Computed values

crystal  symmetry  case  theory  result  experiment
MnO$_2$  Fd$\bar{3}$m  start: HSE06  spin-polarised G0W0 from HSE06  separation between the conduction band edge and the lowest unoccupied d level in G₀W₀ starting from HSE06 0.00 eV  -
Rb$_2$SnBr$_5$Cl  I4mm  -  r²SCAN+rVV10  calculated direct gap E$_g$^dir 1.64 eV  -
PtTeCl  P2$_1$/c  -  r²SCAN+D4  magnetic moment 0.00 μ_B/atom  -
ZrAl$_3$C$_3$  P$\bar{6}$m2  -  r²SCAN  ρ$_{calc}$ 4.23 g cm⁻³; E$_{hull}$ (compound itself excluded from the hull) 39 meV/atom; energy of cohesion 6.04 eV per atom; N(E$_F$) 0.16 per eV per atom  -
Pu$_3$Ru$_2$In  P4/mmm  -  PBE  largest atomic magnetic moment 5.28 μ_B; μ$_{0M}$ 1.28 T; Fermi-level spin polarization magnitude 82 %; magnetic energy difference ΔE = E$_{other}$ − E$_{FM}$ (lowest-energy other order) 0.0 meV per magnetic atom  -
Cs$_2$Sr(O$_2$)$_2$  Fddd  -  r²SCAN  formation energy -1.56 eV per atom  -
AgGaSiTe$_4$  Pc  -  HSE06  calculated electronic band gap 1.86 eV  -
Mn$_2$O$_3$(OH)  Pm  -  r²SCAN+U  ρ$_{calc}$ 4.05 g cm⁻³; E$_{hull}$ (compound itself excluded from the hull) 31 meV/atom  -
Sr$_2$MnAlO$_5$  Pnma  -  r²SCAN+U  ρ$_{calc}$ 4.75 g cm⁻³; E$_{hull}$ (compound itself excluded from the hull) 3 meV/atom  -
HgAu$_2$S$_2$  P2$_1$2$_1$2$_1$  -  r²SCAN with spin-orbit coupling  r²SCAN spin-splitting energy ΔE at the VBM 8 meV; Rashba parameter at the VBM (r2SCAN) 0.40 eV Å; proportion of spin along one axis at the top of the valence band (r2SCAN meta-GGA) 82 %; overall uniaxial spin fraction at the valence band maximum in r²SCAN 82 %; r²SCAN spin-splitting energy ΔE at the CBM 11 meV  -
CsKFe4O7  P63mc  -  HSE06  formation energy -1.72 eV per atom  -
CdAuF$_7$  P$\bar{1}$  -  r²SCAN  formation energy -1.51 eV per atom  -
Cr(OH)2  I4122  start: HSE06  G0W0 from HSE06  G0W0 quasiparticle band gap with an HSE06 starting point 4.52 eV; smallest direct QP gap between same-spin bands from one-shot GW on HSE06 4.88 eV; spin splitting of the conduction band edge (HSE06+G0W0) 0.00 eV; splitting between majority- and minority-spin valence band edges in HSE06-based G0W0 0.00 eV  -
BeTlSb  P$\bar{6}$m2  -  r²SCAN  ρ$_{calc}$ 7.05 g cm⁻³; energy of cohesion 2.73 eV per atom; N(E$_F$) 0.097 per eV per atom  -
HClO  P212121  -  rev-vdW-DF2  magnetic moment 0.00 μ_B/atom  -
Ag$_2$HgSI$_2$  Cmc2$_1$  -  r²SCAN  ρ$_{calc}$ 6.12 g cm⁻³; E$_{hull}$ (compound itself excluded from the hull) -2 meV/atom; energy of cohesion 2.24 eV per atom  Ag2HgSI2 (orthorhombic): density 6.35 g/cm³ (X-ray density)